DFT results

We ran r2SCAN on B1 silver chloride (at p = 4 GPa) and found that its hole mass (harmonic mean over directions) is 0.651 m_e.